{"compound": "AgCuI2", "space_group": "#156", "method": "PBE+SOC", "formation energy per atom [eV per atom]": -0.27}
{"compound": "AlAs4Ga2In", "space_group": "#6", "method": "PET-OMat-S (machine-learned potential)", "formation energy per atom [eV per atom]": -0.33}